Simulation summary

TaNbW2Si8 (space group Cmm2) / PET-OMat-S (machine-learned potential) / compression modulus 191 GPa
PbSb2O3S3 (space group Cm), neutral V_Sb center, 27-atom cell / HSE06@PBE / calculated HOMO-LUMO energy gap ΔE_HL 1.107 eV / total magnetic moment per cell 1 Bohr magnetons / highest spin moment of any atom 0.240 Bohr magnetons
BaHfSbBi (space group R3m), neutral Sb vacancy, 28-atom cell, from the pure elements / DFT (PBEsol) (remark: doubtful: it includes the strain energy of another functional's geometry) / formation enthalpy 3.20 eV
ScInAl2O6 (space group Cm) / DFT (PBEsol) / excess enthalpy over a mechanical mixture of C2/m InAlO3 and C2/m ScAlO3 5.864 meV/atom
TaNbCr4 (space group F-43m), Zr substituting for Ta, 1 in 4 / r2SCAN meta-GGA (remark: doubtful: it includes the strain energy of another functional's geometry) / ΔE_sub 0.33 eV
NiCu2Au (space group P2/m) / PET-OMat-S (machine-learned potential) / transverse acoustic velocity v_T in polycrystalline form 2.008 km s⁻¹ / Θ_D (elastic) 284.8 K
Zr6CN3 (space group R3), O substituting for N (site 3 of 3), 1 in 9 / r2SCAN meta-GGA / mean density of states in a window of roughly ±0.4 eV centred on E_F 0.486 states/eV per atom
zirconium germanate(100) (space group Cmmm), 13.1 Å film / SCAN / valence band maximum below the vacuum level 8.19 eV
LiNbO3-type ZnGeO3 (space group R3c), (11-20) surface, 10.1 Å film / DFT (PBEsol) / valence band maximum below the vacuum level 7.01 eV
W3Pd3Si2Ge (space group P-6) / PET-OMat-S (machine-learned potential) / compression modulus 206 GPa
HfSnO4(110) (space group I41md), 7.2 Å film / r2SCAN meta-GGA / electron affinity (EA) 5.14 eV
Zr5Te4 (space group I4/m), (110) surface, 22.8 Å film / r2SCAN meta-GGA / mean density of states in a window of roughly ±0.2 eV centred on E_F 0.557 states/eV per atom